Calculated properties

Compound  Symmetry  Case  Functional  Remark  Result
MoSeTe  P-6m2, No. 187  W_Mo (next to 6 Te), 1 out of 8  HSE03  -  calculated widest gap in the density of states around E_F 0.858 eV; calculated gap between the highest occupied and lowest unoccupied levels 0.858 eV
ordered GaTe0.5Se0.5  P-3m1, No. 164  -  PBE+D3(BJ)  -  volume 27 Å³ per atom
LiOsO3  R-3c  -  GGA-PBE  -  mean density of states in a window of roughly ±0.4 eV centred on E_F 0.573 states/eV per atom
Mo4V(010) surface  Fmmm, No. 69  thickness t = 4.4 Å  GGA-PBE  -  mean density of states in a window of roughly ±0.2 eV centred on E_F 1.125 states/eV per atom
Ag3Sb  Pmm2  Zn substituting for Ag (site 2 of 3), under -0.5% of biaxial strain in the (001) plane, 4.17% Zn  GGA-PBEsol  -  lattice parameter along the a axis 3.137 Å; b lattice parameter 4.660 Å; lattice constant c 5.129 Å; ⟨d_NN⟩ (dopant site, 12-fold coordination) 3.005 Å; ΔV_atom/V_atom -0.125 %
Al2In3N6Sc  P2/m, No. 10  -  GGA-PBEsol  -  orientationally averaged effective hole mass (harmonic average) 0.498 mₑ
GeIn2Te4  R-3m, No. 166  -  r²SCAN+rVV10  -  volume 30 Å³ per atom
O6Sr2TiZr  I4/m, No. 87  Ca_Sr, 1 out of 6  r²SCAN  -  energy of substitution 0.3 eV
Al2O3 (alumina)  R3m, No. 160  v_Al (q = 0) (5-fold site), 35-atom simulation cell  r²SCAN  -  M_tot per cell 3 Bohr magnetons; highest spin moment of any atom 0.520 Bohr magnetons
ZrTa2Si9C12  P31m  -  r²SCAN+rVV10  doubtful: it includes the strain energy of another functional's geometry  ΔE_f -0.1 eV per atom
Ag2KPS4  I222, No. 23  -  GGA-PBE  -  lattice parameter along the a axis 6.612 Å; b lattice parameter 6.614 Å; lattice constant c 8.571 Å; D_calc 3.669 g/cm³; ⟨d_NN⟩ 2.345 Å; average distance between P and its 4 nearest neighbours 2.069 Å
CaMgO4(001) surface  P21/c, No. 14  thickness t = 10.3 Å  HSE06@PBE  -  calculated lowest direct band-gap energy E_dir 5.064 eV
silicon-I  -  Cu_i (q = 0), 32-atom simulation cell  WC  doubtful  M_tot per cell 0.000 Bohr magnetons; highest spin moment of any atom 0.000 Bohr magnetons
CuPt-type GaAs0.5Sb0.5(11-20) surface  -  thickness t = 8.3 Å  GGA-PBE  doubtful: it includes the strain energy of another functional's geometry  surface formation energy 0.4 J/m²
ordered InP0.5As0.5(11-20) surface  R-3m, No. 166  thickness t = 9.8 Å  MS2  -  mean density of states in a window of roughly ±0.2 eV centred on E_F 0.512 states/eV per atom
Ge2HfSi2Ti(100) surface  C2, No. 5  thickness t = 8.8 Å  GGA-PBE  -  mean density of states in a window of roughly ±0.2 eV centred on E_F 0.502 states/eV per atom